DFT results

| crystal | symmetry | system | functional | remark | substitution energy [eV] |
|---|---|---|---|---|---|
| Nb5Se4 | I4/m | Mo substituting for Nb (7-fold site), 1 in 15 | SevenNet-l3i5 (machine-learned potential) | - | 0.55 |
| trigonal YSc2N3 | P-3m1 | Zr-on-Sc substitution, site fraction 1/8 | PET-OMat-S (machine-learned potential) | - | -0.40 |
| monoclinic Au4InSn5 | C2/m | Ag-on-Au substitution (next to 2 In and 4 Sn), site fraction 1/20 | r2SCAN | - | 0.61 |
| auricupride (AuCu3) | - | Ru-on-Cu substitution, site fraction 1/24 | r2SCAN | doubtful | 1.24 |
| orthorhombic Ba2P | Cmce | Cs-on-Ba substitution, site fraction 1/16 | PBEsol | - | 1.01 |
| WAlO4 | Cmmm | Ta substituting for W, 1 in 4 | r2SCAN | doubtful: the cell's symmetry or starting geometry may have kept it from a lower structure | -2.88 |
| monoclinic Sb2AsS2 | C2/m | Rh-on-Sb substitution (3-fold site), site fraction 1/12 | r2SCAN+D3(BJ) | - | 0.59 |
| orthorhombic Zn4S3Te | Amm2 | Se-on-Te substitution, site fraction 1/4 | HSE06 | doubtful: it includes the strain energy of another functional's geometry | -0.93 |
| C11b Ti2Pd | - | W-on-Pd substitution, site fraction 1/9 | PET-OMat-S (machine-learned potential) | - | 1.39 |
| Pt6AuGa | P4/mmm | Hg substituting for Au, 1 in 4 | HSE06 | doubtful: it includes the strain energy of another functional's geometry | -0.40 |
| monoclinic WMoS2Te2 | P2_1/m | Bi-on-Mo substitution, site fraction 1/4 | SCAN | doubtful: it includes the strain energy of another functional's geometry | 3.83 |
| wurtzite-derived BeSiN2 | - | Nb-on-Si substitution, site fraction 1/8 | SevenNet-0 (machine-learned potential) | - | 2.29 |
| monoclinic GaAl6P6Sb | Cm | Hg-on-Al substitution (site 4 of 6), site fraction 1/18 | PBEsol | - | 0.81 |
| InSb | - | Hg-on-In substitution, site fraction 1/16 | TPSS | doubtful: it includes the strain energy of another functional's geometry | 0.66 |
| rhombohedral V2HfTa2C5 | R3m | B-on-C substitution (next to 3 Hf and 3 Ta), site fraction 1/20 | OFR2 | doubtful: it includes the strain energy of another functional's geometry | 0.81 |
| D0c Pt3Al | - | Si-on-Al substitution, site fraction 1/8 | optB88-vdW | doubtful: it includes the strain energy of another functional's geometry | 1.16 |
| rhombohedral GeAs2Te4 | R-3m | Re-on-Te substitution (3-fold site), site fraction 1/16 | TPSS | doubtful: it includes the strain energy of another functional's geometry | 1.86 |
| tetragonal Zn2TiO4 | P4_322 | vanadium-on-Ti substitution, site fraction 1/4 | SCAN+rVV10 | doubtful: it includes the strain energy of another functional's geometry | 2.25 |
| trigonal KAgOsCl6 | P312 | I-on-Cl substitution, site fraction 1/18 | PBEsol | - | 0.59 |
| trigonal WMoAl10 | P312 | Sn-on-Al substitution (site 1 of 5), site fraction 1/30 | PET-OMat-S (machine-learned potential) | - | 1.31 |
| orthorhombic Cu2GeS3 | Cmc2_1 | Sn-on-Ge substitution, site fraction 1/6 | LDA | doubtful: it includes the strain energy of another functional's geometry | 0.27 |
| tetragonal SrRuO3 | I4/mcm | Ni-on-Ru substitution, site fraction 1/8 | r2SCAN | doubtful | -0.50 |
| Pd2Sb | Cc | Bi substituting for Sb (9-fold site), 1 in 12 | r2SCAN+SOC | doubtful: it includes the strain energy of another functional's geometry | 0.91 |
| orthorhombic Hf3ZrCo2 | Pmc2_1 | Ni-on-Co substitution (next to 5 Hf and 2 Zr), site fraction 1/8 | BEEF-vdW | - | -0.08 |